{"compound": "Ni3Pd2Pt3", "space_group": "C2/m", "method": "r2SCAN", "resistivity times mean free path along worst axis [×10⁻¹⁶ Ω m²]": 11.7, "spin polarisation of current [%]": 36}
{"compound": "Ba6Ag5Au", "space_group": "Cmmm", "method": "r2SCAN", "resistivity times mean free path along worst axis [×10⁻¹⁶ Ω m²]": 14.7}
{"compound": "rhombohedral CHf2Zn", "space_group": "#166", "method": "r2SCAN", "resistivity times mean free path along worst axis [×10⁻¹⁶ Ω m²]": 23.8}
{"compound": "hexagonal CdSiSr", "space_group": "#194", "method": "r2SCAN", "resistivity times mean free path along worst axis [×10⁻¹⁶ Ω m²]": 423}
{"compound": "tetragonal C2CrLaMn", "space_group": "#119", "method": "r2SCAN", "resistivity times mean free path along worst axis [×10⁻¹⁶ Ω m²]": 60.3, "spin polarisation of current [%]": -25}
{"compound": "tetragonal Fe2HfP2", "space_group": "#139", "method": "r2SCAN", "resistivity times mean free path along worst axis [×10⁻¹⁶ Ω m²]": 15.8}
{"compound": "tetragonal CuLa5", "space_group": "#123", "method": "r2SCAN", "resistivity times mean free path along worst axis [×10⁻¹⁶ Ω m²]": 38.4}
{"compound": "monoclinic Cr2Ga3N3V4", "space_group": "#15", "method": "r2SCAN", "resistivity times mean free path along worst axis [×10⁻¹⁶ Ω m²]": 32.4, "spin polarisation of current [%]": -18}
{"compound": "Sc3TiNb3N8", "space_group": "R-3m", "method": "r2SCAN", "resistivity times mean free path along worst axis [×10⁻¹⁶ Ω m²]": 27.8}
{"compound": "tetragonal Co2RuSc3", "space_group": "#123", "method": "r2SCAN", "resistivity times mean free path along worst axis [×10⁻¹⁶ Ω m²]": 30.2}
{"compound": "hexagonal IrScSi", "space_group": "#189", "method": "r2SCAN", "resistivity times mean free path along worst axis [×10⁻¹⁶ Ω m²]": 63.4}
{"compound": "hexagonal La6NiTe2", "space_group": "#189", "method": "r2SCAN+rVV10", "resistivity times mean free path along worst axis [×10⁻¹⁶ Ω m²]": 38.2, "spin polarisation of current [%]": 9}
{"compound": "monoclinic Ba3Bi7Pt2", "space_group": "#10", "method": "r2SCAN+rVV10", "resistivity times mean free path along worst axis [×10⁻¹⁶ Ω m²]": 39.0}
{"compound": "orthorhombic CuPd14Te", "space_group": "#38", "method": "r2SCAN", "resistivity times mean free path along worst axis [×10⁻¹⁶ Ω m²]": 19.0, "spin polarisation of current [%]": -10}
{"compound": "tetragonal AlGe3La2Ni4", "space_group": "#115", "method": "r2SCAN", "resistivity times mean free path along worst axis [×10⁻¹⁶ Ω m²]": 32.1}
{"compound": "rhombohedral Al3Ge3Y", "space_group": "#148", "method": "r2SCAN", "resistivity times mean free path along worst axis [×10⁻¹⁶ Ω m²]": 119}
{"compound": "orthorhombic Au3BiSi", "space_group": "#31", "method": "r2SCAN", "resistivity times mean free path along worst axis [×10⁻¹⁶ Ω m²]": 34.0}
{"compound": "BaNiIn4", "space_group": "Cmcm", "method": "r2SCAN", "resistivity times mean free path along worst axis [×10⁻¹⁶ Ω m²]": 29.2}
{"compound": "La4InSb2", "space_group": "I-42d", "method": "r2SCAN+rVV10", "resistivity times mean free path along worst axis [×10⁻¹⁶ Ω m²]": 47.7, "spin polarisation of current [%]": 45}
{"compound": "Zr2Ti3Co2", "space_group": "C2/m", "method": "r2SCAN", "resistivity times mean free path along worst axis [×10⁻¹⁶ Ω m²]": 18.8}
{"compound": "TiV2Ir5", "space_group": "Pbam", "method": "r2SCAN", "resistivity times mean free path along worst axis [×10⁻¹⁶ Ω m²]": 22.6, "spin polarisation of current [%]": -13}
{"compound": "Mg4PtCu2", "space_group": "R-3m", "method": "r2SCAN", "resistivity times mean free path along worst axis [×10⁻¹⁶ Ω m²]": 14.3}
{"compound": "Sr9Pb3N2", "space_group": "P-3m1", "method": "r2SCAN", "resistivity times mean free path along worst axis [×10⁻¹⁶ Ω m²]": 54.9, "spin polarisation of current [%]": -13}
{"compound": "Zn4Al3", "space_group": "P-1", "method": "r2SCAN", "resistivity times mean free path along worst axis [×10⁻¹⁶ Ω m²]": 7.35}